First-principles data

formula; system; method; remark; result
Ga dangling bond back-bonded to three N atoms near the interface of Si₃N₄ on the polar faces of GaN; 0.6 Å inside GaN from interface 1 between its (0001) Ga face and Si₃N₄, Fermi level at the GaN valence band maximum, H₂ molecule as reference; HSE; "one site in one model; not checked against measurements"; "defect formation energy with the hydrogen-passivated site as the starting structure, charge +1 -1.50 eV; defect formation energy with the hydrogen-passivated site as the starting structure, charge 0 1.06 eV; defect formation energy with the hydrogen-passivated site as the starting structure, charge -1 4.17 eV"
a Ga dangling bond (backed by three As) near the interface of Al2O3 on In0.5Ga0.5As(110); 1.1 Å into the In0.5Ga0.5As from interface 1, the upper (110) face of In0.5Ga0.5As against Al2O3, Fermi level at the VBM of In0.5Ga0.5As, against H2 molecules; HSE; "one site in one model; a charge may be bound only by the small cell; not checked against measurements"; defect formation energy with the hydrogen-passivated site as the starting structure, charge -1 1.49 eV
C dangling bond (backed by three Si) near the interface of nitrided SiO2 on 4H-SiC(11-20); 0.8 Å into the 4H-SiC from interface 1, Fermi level at the VBM of 4H-SiC, against H2 molecules; HISS; "one site in one model; not checked against measurements"; "defect formation energy with the hydrogen-passivated site as the starting structure, charge +1 2.60 eV; defect formation energy with the hydrogen-passivated site as the starting structure, charge 0 2.25 eV; defect formation energy with the hydrogen-passivated site as the starting structure, charge -1 4.30 eV"
a Si dangling bond (backed by three Si) near the interface of SiO2 on Si(001) under 1.5% biaxial tension; 0.9 Å into the Si from interface 2, Fermi level at the VBM of Si, against H2 molecules; r²SCAN; "one site in one model; not checked against measurements"; "defect formation energy with the hydrogen-passivated site as the starting structure, charge +1 1.46 eV; defect formation energy with the hydrogen-passivated site as the starting structure, charge 0 1.05 eV; defect formation energy with the hydrogen-passivated site as the starting structure, charge -1 1.66 eV"
a Si dangling bond (backed by three Si) near the interface of HfO2/SiO2 on Si(001) (model 2); 0.6 Å into the Si from interface 4, the lower (001) face of Si against SiO2, Fermi level at the VBM of Si, against H2 molecules; HSE; "one site in one model; not checked against measurements"; "defect formation energy with the hydrogen-passivated site as the starting structure, charge +1 1.27 eV; defect formation energy with the hydrogen-passivated site as the starting structure, charge 0 1.16 eV; defect formation energy with the hydrogen-passivated site as the starting structure, charge -1 1.99 eV"